First-principles data

HSE06+SOC predicts that p-type conduction in CaCuP [P6<sub>3</sub>/mmc, No. 194] has a Seebeck coefficient α for a doping density of 1e+18/cm³ at 600 K of 261 μV/K, a Seebeck coefficient α for a doping density of 1e+19/cm³ at 600 K of 274 μV/K and a Seebeck coefficient α for a doping density of 1e+20/cm³ at 600 K of 116 μV/K.

r²SCAN+SOC gives p-type conduction in Ba<sub>4</sub>PdO<sub>6</sub> [R-3c, No. 167] a Seebeck coefficient α for a doping density of 1e+18/cm³ at 600 K of 642 μV/K, a Seebeck coefficient α for a doping density of 1e+19/cm³ at 600 K of 444 μV/K, a Seebeck coefficient α for a doping density of 1e+20/cm³ at 600 K of 253 μV/K and a Seebeck coefficient α for a doping density of 1e+21/cm³ at 600 K of 105 μV/K.

HSE06+SOC gives holes in Zn3BeTe4 [P-43m] a Seebeck coefficient α for a doping density of 1e+18/cm³ at 600 K of 552 μV/K, a Seebeck coefficient α for a doping density of 1e+19/cm³ at 600 K of 355 μV/K, a Seebeck coefficient α for a doping density of 1e+20/cm³ at 600 K of 172 μV/K and a Seebeck coefficient α for a doping density of 1e+21/cm³ at 600 K of 57 μV/K.

r²SCAN+SOC gives CB electrons in Sr(NO<sub>3</sub>)<sub>2</sub> [Pa-3, No. 205] (remark: The electrons are so heavy that they may hop rather than move in bands, which the calculation assumes) a Seebeck coefficient α for a doping density of 1e+18/cm³ at 600 K of -852 μV/K, a Seebeck coefficient α for a doping density of 1e+19/cm³ at 600 K of -654 μV/K, a Seebeck coefficient α for a doping density of 1e+20/cm³ at 600 K of -455 μV/K and a Seebeck coefficient α for a doping density of 1e+21/cm³ at 600 K of -254 μV/K.

r²SCAN+SOC predicts that electrons in CaCu4P2 [P42/mnm] (remark: The undoped crystal's own electrons and holes change the coefficient by 10 μV/K or more up to 10²¹ per cm³ at 300 K, up to 10²¹ at 600 K and up to 10²¹ at 900 K, and the second set's often at heavier doping and lower temperature too. Those values hang on the overlap, and on giving electrons and holes the same relaxation time. r2SCAN can close a real gap) has a Seebeck coefficient α for a doping density of 1e+18/cm³ at 600 K of -9 μV/K, a Seebeck coefficient α for a doping density of 1e+19/cm³ at 600 K of -9 μV/K, a Seebeck coefficient α for a doping density of 1e+20/cm³ at 600 K of -10 μV/K and a Seebeck coefficient α for a doping density of 1e+21/cm³ at 600 K of -11 μV/K.

HSE06+SOC predicts that p-type conduction in AcOCl [P4/nmm, No. 129] has a Seebeck coefficient α for a doping density of 1e+18/cm³ at 600 K of 844 μV/K, a Seebeck coefficient α for a doping density of 1e+19/cm³ at 600 K of 645 μV/K, a Seebeck coefficient α for a doping density of 1e+20/cm³ at 600 K of 447 μV/K and a Seebeck coefficient α for a doping density of 1e+21/cm³ at 600 K of 248 μV/K.

r²SCAN+SOC predicts that p-type conduction in Ba<sub>3</sub>SnO<sub>4</sub> [Pmn2<sub>1</sub>, No. 31] has a Seebeck coefficient α for a doping density of 1e+18/cm³ at 600 K of 638 μV/K, a Seebeck coefficient α for a doping density of 1e+19/cm³ at 600 K of 440 μV/K, a Seebeck coefficient α for a doping density of 1e+20/cm³ at 600 K of 249 μV/K and a Seebeck coefficient α for a doping density of 1e+21/cm³ at 600 K of 100 μV/K.

r²SCAN+SOC gives CB electrons in LaTaO<sub>4</sub> [I4<sub>1</sub>/a, No. 88] a Seebeck coefficient α for a doping density of 1e+18/cm³ at 600 K of -802 μV/K, a Seebeck coefficient α for a doping density of 1e+19/cm³ at 600 K of -603 μV/K, a Seebeck coefficient α for a doping density of 1e+20/cm³ at 600 K of -405 μV/K and a Seebeck coefficient α for a doping density of 1e+21/cm³ at 600 K of -205 μV/K.

r²SCAN+SOC predicts that electrons in PbSnTe2 [R3m] (remark: The undoped crystal's own electrons and holes change the coefficient by 10 μV/K or more up to 10¹⁹ per cm³ at 300 K, up to 10²⁰ at 600 K and up to 10²⁰ at 900 K, and the second set's often at heavier doping and lower temperature too. Those values hang on the gap, and on giving electrons and holes the same relaxation time. r2SCAN usually makes a gap too narrow. HSE06 gives these bands a gap of 0.16 eV) has a Seebeck coefficient α for a doping density of 1e+18/cm³ at 600 K of -43 μV/K, a Seebeck coefficient α for a doping density of 1e+19/cm³ at 600 K of -80 μV/K, a Seebeck coefficient α for a doping density of 1e+20/cm³ at 600 K of -160 μV/K and a Seebeck coefficient α for a doping density of 1e+21/cm³ at 600 K of -58 μV/K.

HSE06+SOC predicts that p-type conduction in cubic pyrochlore Ca<sub>2</sub>Ta<sub>2</sub>O<sub>7</sub> has a Seebeck coefficient α for a doping density of 1e+18/cm³ at 600 K of 782 μV/K, a Seebeck coefficient α for a doping density of 1e+19/cm³ at 600 K of 584 μV/K, a Seebeck coefficient α for a doping density of 1e+20/cm³ at 600 K of 386 μV/K and a Seebeck coefficient α for a doping density of 1e+21/cm³ at 600 K of 194 μV/K.

HSE06+SOC predicts that holes in Mg2Te3O8 [C2/c] has a Seebeck coefficient α for a doping density of 1e+18/cm³ at 600 K of 722 μV/K, a Seebeck coefficient α for a doping density of 1e+19/cm³ at 600 K of 523 μV/K, a Seebeck coefficient α for a doping density of 1e+20/cm³ at 600 K of 326 μV/K and a Seebeck coefficient α for a doping density of 1e+21/cm³ at 600 K of 132 μV/K.

r²SCAN+SOC predicts that CB electrons in Mg<sub>2</sub>OS [Pmmn, No. 59] has a Seebeck coefficient α for a doping density of 1e+18/cm³ at 600 K of -528 μV/K, a Seebeck coefficient α for a doping density of 1e+19/cm³ at 600 K of -332 μV/K, a Seebeck coefficient α for a doping density of 1e+20/cm³ at 600 K of -157 μV/K and a Seebeck coefficient α for a doping density of 1e+21/cm³ at 600 K of -56 μV/K.

r²SCAN+SOC predicts that p-type conduction in Cd<sub>2</sub>Sn<sub>2</sub>As<sub>3</sub>P [C2, No. 5] (remark: The undoped crystal's own electrons and holes change the coefficient by 10 μV/K or more up to 10¹⁸ per cm³ at 300 K, up to 10¹⁹ at 600 K and up to 10¹⁹ at 900 K, and the second set's often at heavier doping and lower temperature too. Those values, of which some even have their sign reversed, hang on the gap, and on giving electrons and holes the same relaxation time. r2SCAN usually makes a gap too narrow. HSE06 gives these bands a gap of 0.50 eV) has a Seebeck coefficient α for a doping density of 1e+18/cm³ at 600 K of -29 μV/K, a Seebeck coefficient α for a doping density of 1e+19/cm³ at 600 K of 317 μV/K, a Seebeck coefficient α for a doping density of 1e+20/cm³ at 600 K of 193 μV/K and a Seebeck coefficient α for a doping density of 1e+21/cm³ at 600 K of 82 μV/K.

HSE06+SOC predicts that p-type conduction in Zn<sub>2</sub>NI [Pnma, No. 62] has a Seebeck coefficient α for a doping density of 1e+18/cm³ at 600 K of 751 μV/K, a Seebeck coefficient α for a doping density of 1e+19/cm³ at 600 K of 553 μV/K, a Seebeck coefficient α for a doping density of 1e+20/cm³ at 600 K of 358 μV/K and a Seebeck coefficient α for a doping density of 1e+21/cm³ at 600 K of 177 μV/K.

r²SCAN+SOC predicts that p-type conduction in KNaThF<sub>6</sub> [P-3, No. 147] (remark: The holes are so heavy that they may hop rather than move in bands, which the calculation assumes) has a Seebeck coefficient α for a doping density of 1e+18/cm³ at 600 K of 861 μV/K, a Seebeck coefficient α for a doping density of 1e+19/cm³ at 600 K of 662 μV/K, a Seebeck coefficient α for a doping density of 1e+20/cm³ at 600 K of 464 μV/K and a Seebeck coefficient α for a doping density of 1e+21/cm³ at 600 K of 263 μV/K.

HSE06+SOC predicts that p-type conduction in Pb<sub>3</sub>Ga<sub>3</sub>Ge<sub>2</sub>SbO<sub>14</sub> [P321, No. 150] has a Seebeck coefficient α for a doping density of 1e+18/cm³ at 600 K of 690 μV/K, a Seebeck coefficient α for a doping density of 1e+19/cm³ at 600 K of 492 μV/K, a Seebeck coefficient α for a doping density of 1e+20/cm³ at 600 K of 295 μV/K and a Seebeck coefficient α for a doping density of 1e+21/cm³ at 600 K of 110 μV/K.

HSE06+SOC predicts that CB electrons in Sb<sub>2</sub>TeS<sub>2</sub> [R3m, No. 160] has a Seebeck coefficient α for a doping density of 1e+18/cm³ at 600 K of -478 μV/K, a Seebeck coefficient α for a doping density of 1e+19/cm³ at 600 K of -290 μV/K and a Seebeck coefficient α for a doping density of 1e+20/cm³ at 600 K of -124 μV/K.

HSE06+SOC predicts that CB electrons in RhAs<sub>2</sub> [P2<sub>1</sub>/c, No. 14] has a Seebeck coefficient α for a doping density of 1e+18/cm³ at 600 K of -648 μV/K, a Seebeck coefficient α for a doping density of 1e+19/cm³ at 600 K of -528 μV/K, a Seebeck coefficient α for a doping density of 1e+20/cm³ at 600 K of -336 μV/K and a Seebeck coefficient α for a doping density of 1e+21/cm³ at 600 K of -159 μV/K.

HSE06+SOC predicts that p-type conduction in Cu<sub>2</sub>SiS<sub>3</sub> [Cmc2<sub>1</sub>, No. 36] has a Seebeck coefficient α for a doping density of 1e+18/cm³ at 600 K of 626 μV/K, a Seebeck coefficient α for a doping density of 1e+19/cm³ at 600 K of 428 μV/K, a Seebeck coefficient α for a doping density of 1e+20/cm³ at 600 K of 241 μV/K and a Seebeck coefficient α for a doping density of 1e+21/cm³ at 600 K of 110 μV/K.

r²SCAN+SOC gives CB electrons in Sr<sub>2</sub>MgWO<sub>6</sub> [I4/m, No. 87] a Seebeck coefficient α for a doping density of 1e+18/cm³ at 600 K of -771 μV/K, a Seebeck coefficient α for a doping density of 1e+19/cm³ at 600 K of -573 μV/K, a Seebeck coefficient α for a doping density of 1e+20/cm³ at 600 K of -376 μV/K and a Seebeck coefficient α for a doping density of 1e+21/cm³ at 600 K of -184 μV/K.

HSE06+SOC predicts that p-type conduction in K<sub>2</sub>SiP<sub>2</sub> [Ibam, No. 72] has a Seebeck coefficient α for a doping density of 1e+18/cm³ at 600 K of 668 μV/K, a Seebeck coefficient α for a doping density of 1e+19/cm³ at 600 K of 470 μV/K, a Seebeck coefficient α for a doping density of 1e+20/cm³ at 600 K of 276 μV/K and a Seebeck coefficient α for a doping density of 1e+21/cm³ at 600 K of 98 μV/K.

r²SCAN+SOC gives p-type conduction in Y<sub>3</sub>NbO<sub>7</sub> [P-1, No. 2] a Seebeck coefficient α for a doping density of 1e+18/cm³ at 600 K of 784 μV/K, a Seebeck coefficient α for a doping density of 1e+19/cm³ at 600 K of 586 μV/K, a Seebeck coefficient α for a doping density of 1e+20/cm³ at 600 K of 388 μV/K and a Seebeck coefficient α for a doping density of 1e+21/cm³ at 600 K of 197 μV/K.

r²SCAN+SOC predicts that p-type conduction in Pd<sub>2</sub>Sc<sub>2</sub>O<sub>7</sub> [Fd-3m, No. 227] has a Seebeck coefficient α for a doping density of 1e+18/cm³ at 600 K of 815 μV/K, a Seebeck coefficient α for a doping density of 1e+19/cm³ at 600 K of 616 μV/K, a Seebeck coefficient α for a doping density of 1e+20/cm³ at 600 K of 418 μV/K and a Seebeck coefficient α for a doping density of 1e+21/cm³ at 600 K of 222 μV/K.

HSE06+SOC predicts that p-type conduction in ZnTa<sub>2</sub>O<sub>6</sub> [C2/m, No. 12] has a Seebeck coefficient α for a doping density of 1e+18/cm³ at 600 K of 764 μV/K, a Seebeck coefficient α for a doping density of 1e+19/cm³ at 600 K of 566 μV/K, a Seebeck coefficient α for a doping density of 1e+20/cm³ at 600 K of 368 μV/K and a Seebeck coefficient α for a doping density of 1e+21/cm³ at 600 K of 176 μV/K.